compound  space group  case  functional  remark  result
surface reaction CH3C(O)2CHC(CH2)O(ads) + O(ads) → CH3C(O)2CHC(CH)O(ads) + OH(ads) on Ru(10-11)  -  -  harmonic transition-state theory on rev-vdW-DF2  this method missed its lab check on barriers; close to its periodic image, so may depend on the cell's size  log10 of the forward rate constant in site⁻¹ s⁻¹ at 200 °C and unit coverages -2.6; log10 of the forward rate constant in site⁻¹ s⁻¹ at 300 °C and unit coverages 0.1; log10 of the forward rate constant in site⁻¹ s⁻¹ at 400 °C and unit coverages 2.0; log10 of the backward rate constant in site⁻¹ s⁻¹ at 300 °C and unit coverages 5.2
cyclo[CH(SiH3)CHCHCHCH] adsorbed on Sc/Si-terminated ScSi(010) (axes c < a < b)  -  -  r2SCAN+rVV10//rev-vdW-DF2  the same calculation in rev-vdW-DF2 missed its lab check; the program warned about an electronic state  adsorption energy (negative values indicate binding) -2.29 eV; formation energy taking SiH4(g), CH4(g) and H2(g) as reference states 4.47 eV
decomposition CH2CH* → C2H2* + H* over MnP-structured RhSi (011), Si termination, axes b < a < c  -  -  harmonic transition-state theory on rev-vdW-DF2  this method missed its lab check on barriers  log10 of the forward rate constant in s⁻¹ at 200 °C 1.5; log10 of the forward rate constant in s⁻¹ at 300 °C 3.2; log10 of the forward rate constant in s⁻¹ at 400 °C 4.5; log10 of the backward rate constant in site⁻¹ s⁻¹ at 300 °C and unit coverages 4.4
bare hexagonal La2O3(0001)  -  Cl atom (in Cl3Hf; bonded to Hf, and to 2 La of the surface) of the adsorbed product of the step HfCl4 → HfCl3* + Cl*, coverage 0.83 per nm²  HSE06 ΔSCF on r2SCAN+rVV10 geometries  not checked against measurements; the product may have lower forms; a little less sure, as it converged slowly  Cl 2p3/2 core-electron binding energy shift (ΔCEBE) relative to Cl bound to Hf in an isolated HfCl4 molecule -2.86 eV
[In(H2O)6]³⁺(aq) + H3SiO4⁻(aq) ⇌ [In(H3SiO4)(H2O)5]²⁺(aq) + H2O  -  ligand, in any protonation state: silicate  ωB97M-V/SMD//B3LYP-D4 with 12 explicit outer waters  this method missed its lab check; the method's mean absolute error on like measurements is 1.8 log units  log10 of the association constant at 25 °C 6.2; standard-state reaction Gibbs free energy (25 °C) -35.2 kJ mol⁻¹
SiMe3(NMe2) adsorbed on amorphous SiO2 with 4.1 F per nm²  -  coverage 0.69 per nm², intact  ωB97M-V//r2SCAN+rVV10  not checked against measurements; one small patch, and a learned potential made the glass; the surface is metastable, as it has a lower form  E_ads (negative for stable adsorption) -0.72 eV
monoclinic HZO (HfZrO4)  Pc, #7  vacancy-F pair (VZr–FO), an ordered alloy, in its lowest form at each charge  DD-r2SCAN  not checked against measurements  relaxation volume in charge state -3 with the Fermi level at the valence band maximum 6.9 Å³; relaxation volume ΔV_rel of the -3 charge state, Fermi energy at the conduction band edge 0.4 Å³; strain derivative of the defect formation energy, dE_f/dε, for biaxial tension in the (001) plane, q = -3, E_F at the VBM -59 meV/%; strain sensitivity of the charged-state formation energy at the VBM, q = -3, uniaxial tensile stress along [100], signed per unit tensile strain 36 meV/%
Ru2Al3  I4/mmm  interstitial Cl, under 1 bar of Cl2, if no compound forms  PBEsol on rescaled r2SCAN geometries  not checked against measurements  log10 of the chlorine solubility (atoms per host atom) at 100 °C -57.9; log10 of the chlorine solubility (atoms per host atom) at 400 °C -34.5; log10 of the chlorine solubility (atoms per host atom) at 800 °C -23.6
Al(C2H5)Br2(a) → Al(C2H5)Br(a) + Br(a) on the Al-terminated (110) face of Al3Ti  -  -  harmonic transition-state theory on optB88-vdW//rev-vdW-DF2  the same calculation in rev-vdW-DF2 missed its lab check on barriers  log10 of the forward rate constant in s⁻¹ at 200 °C 11.4; log10 of the forward rate constant in s⁻¹ at 300 °C 11.6; log10 of the forward rate constant in s⁻¹ at 400 °C 11.7; log10 of the backward rate constant in site⁻¹ s⁻¹ at 300 °C and unit coverages 12.3; log10 of the reaction probability per gas-surface collision at 300 °C 0.0
La- and Ta-codoped o-ZrO2 (Pca2₁), La at 3.12% and Ta at 3.12% of the cation sublattice  -  stress-free, one quasi-random Zr30LaTaO64 cell  PBEsol  not checked against measurements  B_VRH 201 GPa; arithmetic mean of the Voigt and Reuss shear moduli 100 GPa
lone Ir adatom on an Co-doped Ir(111) surface (1/4 of top-layer sites substituted)  -  -  PBEsol  the added element's arrangement is assumed  shortest adatom–Ir bond length at the saddle point of the hop with the lowest activation energy 2.37 angstrom; vertical distance above the clean surface's outermost atom at the saddle of the minimum-barrier hop 1.85 angstrom; Bader charge in the transition state (TS) of the easiest hop -0.13 e; Hirshfeld spin moment (absolute value) of the diffusing adatom at the top of the lowest hopping barrier 0.43 Bohr magnetons
amorphous In-Ga-Zn oxide (In:Ga:Zn = 1:2:1)  -  O atom (bonded to 1 In and 2 Ga; 3.86 Å from the defect) at an O vacancy holding one H (charge -1; as H on metal; the missing O was bonded to 3 Ga; nearest metals Ga at 1.4 Å, Zn at 2.0 Å, Ga at 2.3 Å, Zn at 3.0 Å and Ga at 3.2 Å)  HSE06 on r2SCAN geometries  such values missed their lab check; a learned potential made the glass; metals trap two of the electrons, and in HSE06 such forms are almost never as stable as charge +1  ¹⁷O quadrupolar coupling constant C_Q 5.95 MHz
trigonal Ni2Al3  P-3m1, #164  diffusion of interstitial H, no tunneling, in the fastest direction, nearly isotropic, under 1 bar of H2, as if the solution stayed dilute and no compound formed  r2SCAN+rVV10 + harmonic transition-state theory on rescaled r2SCAN geometries and vibrations  not checked against measurements  log₁₀ of the permeability Φ (atoms m⁻¹ s⁻¹) at 100 °C 6.3; log₁₀ of the permeability Φ (atoms m⁻¹ s⁻¹) at 400 °C 12.2; log₁₀ of the permeability Φ (atoms m⁻¹ s⁻¹) at 800 °C 15.0
CCCCC(ads) on NbSi2(10-12) with Si termination  -  -  r2SCAN+rVV10//rev-vdW-DF2  the same calculation in rev-vdW-DF2 missed its lab check  formation energy w.r.t. CH4(g) + H2(g) 8.78 eV
reaction Co(EtCp)* → Co(cyclo[C(CHCH3)CHCHCHCH])* + H* on Si-terminated CoSi2(111)  -  -  RPBE//rev-vdW-DF2  -  energy barrier for the surface reaction from the adsorbed initial state 1.16 eV
wurtzite ZnO  P63mc  Ag on Zn's site next to interstitial Zn, charge +1  r2SCAN  -  average net Bader charge of 2 zinc atoms at a distance of 3.3 Å from the defect centre 1.26 e; average net Bader charge of 2 zinc atoms at a distance of 3.5 Å from the defect centre 1.25 e; average net Bader charge of 2 oxygen atoms at a distance of 3.6 Å from the defect centre -1.26 e; Q_Zn (Bader, single atom at r = 3.7 Å from the defect centre) 1.26 e